DFT results

Task: estimate the PET-OMat-S (machine-learned potential) result for Ag2 Al6 Fe3 Mn1 (space group I4mm).
Answer: arithmetic mean of the Voigt and Reuss shear moduli 56.06 GPa, polycrystalline Young's modulus (Hill) 145.2 GPa, max. Γ phonon freq. (computed cell) 377.3 cm^-1, mixing enthalpy with respect to P4/mmm Fe2AgAl3 and P4/mmm Mn2AgAl3 8.215 meV/atom, Poisson's ratio νH in the Hill approximation 0.295 and longitudinal wave speed cL in a polycrystal 5.621 km s⁻¹

Task: estimate the DFT-PBEsol result for Ba2 P1 (space group I41/amd).
Answer: E_form -0.80 eV per atom